First-principles data

clean Si(001)-(2×1) surface, band of the Sn-H stretch of SnH3 bonded to Ge (one mode per cell) at the reacting site after the step SnH4(g) → SnH3* + H* (at neighbouring atoms of two dimers in one row (bare Ge and bare Ge)), 2.4 nm² cell by rev-vdW-DF2 (remark: the product may have lower forms) -> ν̃_harm 1844 cm^-1
an NbOI2-type monolayer of NbOCl2, at +4% strain along the halogen-bridged axis with the other axis held, uniform polarization reversal at fixed lattice by HSE06 on r²SCAN+rVV10 geometries (remark: not checked against measurements; not at this method's own saddle) -> uniform polarization reversal barrier 36.52 meV per 8-atom cell
amorphous In-Zn oxide (In:Zn = 1:2), O atom (bonded to 4 Zn at 1.83 to 2.13 Å), defect-free, quenched sample 6 by LAK on r²SCAN geometries (remark: such values missed their lab check; a learned potential made the glass) -> NQCC C_Q for ¹⁷O 2.17 MHz
zinc-blende BP in F-43m, Cd on B's site by G₀W₀@r²SCAN + r²SCAN relaxation energies (remark: not converged with the cell's size; not checked against measurements) -> (+/0) thermodynamic transition level above the valence band edge 0.33 eV, acceptor ionization energy (0/-) 0.82 eV
ZrO2 in No. 14, baddeleyite structure, axes a < b < c, β = 99°, in shear on (011) along [100], other stresses relaxed by r2SCAN -> elastic strain energy per atom at a shear strain of 1.4% 0.7 meV atom⁻¹, elastic strain energy per atom at a shear strain of 3.5% 4.3 meV atom⁻¹, elastic strain energy per atom at a shear strain of 7% 16.9 meV atom⁻¹, elastic strain energy per atom at a shear strain of 10.5% 37.2 meV atom⁻¹, elastic strain energy per atom at a shear strain of 12.2% 50.0 meV atom⁻¹, elastic strain energy per atom at a shear strain of 14% 64.0 meV atom⁻¹
reaction Al(CH3CH(CH2)CH3)3Cl* + ZrCp2Cl* → Zr(CH3CH(CH2)CH3)Cp2Cl* + Al(CH3CH(CH2)CH3)2Cl* on Al-terminated D023-ZrAl3(110) by r²SCAN+rVV10//rev-vdW-DF2 (remark: this method puts whole depositions too far uphill) -> Δ_rE for separately adsorbed species 0.06 eV
low-cristobalite SiO2(101) carrying 4.9 single (Q³) SiOH groups per 100 Å², reaction O-H* + SiMe4 → O-SiMe3* + CH4 (first ligand exchange), 1.63 nm² cell by transition-state theory on HSE06-D3(BJ)//r²SCAN+rVV10 with a ωB97M-V cluster correction (remark: r2SCAN+rVV10 missed its lab check on barriers) -> log_10 r for barrier crossing from the gas phase (r in s⁻¹ per unoccupied site, p = 1 Torr, T = 100 °C) -18.9, log_10 r for barrier crossing from the gas phase (r in s⁻¹ per unoccupied site, p = 1 Torr, T = 200 °C) -14.7, log_10 r for barrier crossing from the gas phase (r in s⁻¹ per unoccupied site, p = 1 Torr, T = 300 °C) -12.0, log_10 r for barrier crossing from the gas phase (r in s⁻¹ per unoccupied site, p = 1 Torr, T = 400 °C) -10.0, log10 of the rate constant (s⁻¹) for reaction from the adsorbed state at 100 °C -14.1, log10 of the rate constant (s⁻¹) for reaction from the adsorbed state at 200 °C -8.8
beta-Ga2O3 in No. 12, Be–Al complex (Be_Ga–Al_Ga), charge -1, on the Ga site with 6 O at 1.94 to 2.07 Å and the Ga site with 4 O at 1.84 to 1.87 Å, atom: Be with 4 O at 1.64 to 1.84 Å, part of the defect by r²SCAN ΔSCF (remark: such values missed their lab check, which had only other elements) -> Be 1s core-level binding energy shift relative to substitutional Be on the Ga site in charge state -1 0.03 eV
baddeleyite-type HfO2, S–Al complex (S_O–Al_Hf), in its lowest form at each charge by r2SCAN (remark: not checked against measurements) -> V_rel (q = -1, E_F = VBM) 12.0 Å^3, charge-state -1 relaxation volume, Fermi level pinned to the conduction band edge 11.1 Å^3, biaxial strain coefficient of the formation energy ((001) plane, tensile strain positive) in charge state -1, Fermi energy at the valence-band maximum -55 meV/%, strain sensitivity of the charged-state formation energy at the VBM, q = -1, uniaxial tensile stress along [100], signed per unit tensile strain -82 meV/%
H-terminated Ge(001)-(2×1), reaction GeCl2(g) + H* → GeHCl2* (insertion in a surface bond) at a surface Ge atom, 2.56 nm² cell by rev-vdW-DF2//r²SCAN+rVV10 (remark: not checked against measurements) -> E_ads of the unreacted molecule (negative = bound) -0.64 eV, energy of reaction, from isolated reactants to product -0.84 eV
interstitial Ti in amorphous HfSiO4, charge +1, Fermi level at mid-gap, mean over cells' lowest sites by HSE06 on r²SCAN geometries (remark: not checked against measurements; a learned potential made the glass; charge or spin leaves the guest in some cells) -> insertion energy relative to an isolated Ti atom -4.97 eV
amorphous InGaZnO_x (In/Ga/Zn molar ratio 5/1/3), O atom (bonded to 3 In and 1 Zn; to 2 In and 1 Zn without the defect; 2.82 Å from the defect) at an O vacancy holding two H (charge +2; as one H on metal and a hydroxyl; the missing O was bonded to 2 In and 2 Zn; nearest metals In at 1.9 Å, Zn at 2.1 Å, Zn at 2.2 Å, In at 2.6 Å and Zn at 3.7 Å) by LAK on r²SCAN geometries (remark: such values missed their lab check; a learned potential made the glass; the sign means little, as η is near 1) -> NQCC C_Q for ¹⁷O 2.25 MHz
SrF2 in No. 225, brittle cleavage parallel to the (111) crystallographic plane, fluorite-type structure, cut between atomic planes 1.67 Å apart, with F outermost on both sides by r2SCAN -> rigid decohesion energy at an opening of 0.15 Å 0.047 J m-2, rigid decohesion energy at an opening of 0.3 Å 0.148 J m-2, rigid decohesion energy at an opening of 0.41 Å 0.232 J m-2, rigid decohesion energy at an opening of 0.45 Å 0.263 J m-2, rigid decohesion energy at an opening of 0.6 Å 0.374 J m-2, rigid decohesion energy at an opening of 0.8 Å 0.503 J m-2
hexagonal CdS, Bi-for-S substitution (Bi_S) by DD-RSH-CAM (remark: a further charge may be stable; this method missed its lab check) -> most positive stable charge 3 e, lowest stable defect charge state -1 e
regular Si atom (as a self-trapping site) near the interface of Si4O5N2 on Si(001), 1.8 Å into the amorphous Si4O5N2 from interface 1, at a site bonded to 4 N by r2SCAN (remark: one site in one model; shallow levels aren't counted) -> charge state stable for all Fermi levels in the Si band gap 0.00 e
vacancy-mediated diffusion of substitutional Co paired with a vacancy on the Ru sublattice along the Σ3 (111)[1-10] symmetric tilt boundary of CsCl-type RuAl by PBEsol (remark: not checked against measurements) -> point-defect segregation energy from bulk RuAl (negative if exothermic) -0.98 eV
SiO adsorbed on Si-terminated Mo3Si(110) precovered with 11.8 O per nm², 1.35 nm² cell by rev-vdW-DF2 (remark: this method missed its lab check on clean surfaces; the surface itself rearranges; the layer rearranges into a higher form than its reference, and a lower one may exist; the layer has a lower arrangement that the search missed) -> E_ads (negative if bound) -2.20 eV, adsorption energy relative to that on the clean surface (positive = destabilized) 0.50 eV
amorphous indium-gallium oxide (1:2 In:Ga), O atom (bonded to 1 In and 2 Ga; 3.10 Å from the defect) at interstitial H (charge +1; as a hydroxyl; nearest metals Ga at 2.4 Å, Ga at 2.5 Å, In at 2.5 Å, Ga at 2.6 Å and In at 2.8 Å) by HSE06 on r²SCAN geometries (remark: such values missed their lab check; a learned potential made the glass; the sign means little, as η is near 1) -> NQCC C_Q for ¹⁷O -5.00 MHz
reaction Ru(hfac)2(CO)2* → Ru(hfac)2(CO)* + CO* on Ru(0001) precovered with 5.0 O per nm², 1.59 nm² cell, hfac: hexafluoroacetylacetonate by r²SCAN+rVV10//rev-vdW-DF2 (remark: the same calculation in rev-vdW-DF2 missed its lab check on clean surfaces' barriers) -> activation barrier relative to the adsorbed reactant 0.12 eV, transition-state destabilization relative to the clean surface, both energies referenced to the gas (positive = less stable) 0.93 eV
AlN, O–Be complex (O_N–Be_Al), charge 0, atom: O with 3 Al at 1.84 to 1.86 Å, part of the defect by HSE06 ΔSCF on r²SCAN geometries (remark: such values missed their lab check) -> O 1s core-level binding energy shift relative to substitutional O on the N site in charge state +1 -1.47 eV
aqueous-phase reaction SiF3(Ge(GeH3)3) + H2O2 -> SiF3(OGe(GeH3)3) + H2O, undissociated molecules at 1 mol/L in pure water, no explicit solvent by PBE0-D3(BJ)/SMD//B3LYP-D4 (remark: checked against only a few measurements) -> reaction free energy at 25 °C -429.7 kJ mol⁻¹
Si-doped α-Ga2O3 (R-3c) with 6.25% of the Ga sites substituted (2.6×10²¹ cm⁻³), periodic array of neutral dopants, at the undoped r2SCAN lattice, no spin-orbit coupling by r2SCAN (remark: not checked against measurements) -> folding-corrected band slope dE/dk at the Fermi surface relative to the undoped band's 0.97, retained spectral weight (unfolded band, Fermi surface) 96 %, Si-derived fraction of the band at the Fermi level E_F 1.3 %, host band weight on the substitution site before doping (at the Fermi surface) 3.2 %
MoP in No. 187, W_i migration by r2SCAN -> Q_Bader(W), lowest-energy state 0.92 e, magnetic moment of W in the lowest-energy state 0 μB, defect-induced volume change upon relaxation, lowest-energy state 25.5 Å^3, minimum W-P distance in the ground state 2.42 Å, minimum W-Mo distance in the ground state 2.87 Å
aqueous-phase scission of the Si-N linkage of the cluster Si(NH2)(OH)2-NH2 (model for Si3N4) by HO2⁻, keeping the anion's O-O bond unbroken, 3 further explicit waters, etchant at 1 mol/L, associative path by PBE0-D3(BJ)/SMD//B3LYP-D4 (remark: this method missed its lab check) -> ΔG of the reactant complex vs. separated reactants (25 °C) 4.3 kJ mol⁻¹, Gibbs free energy of the first transition state (Si-O bond formation) relative to the separated reactants at 25 °C 33.1 kJ mol⁻¹, Gibbs free energy of the first intermediate (adduct) relative to the separated reactants at 25 °C 17.3 kJ mol⁻¹, Gibbs free energy change from the isolated reactants to the second transition state (involving 2 H transfers) at 25 °C 27.3 kJ mol⁻¹, Gibbs free energy change from the separated reactants to the second intermediate, an adduct, at 25 °C -4.0 kJ mol⁻¹, ΔG‡ for Si-N bond cleavage via TS3 measured from the separated reactants at 25 °C 11.1 kJ mol⁻¹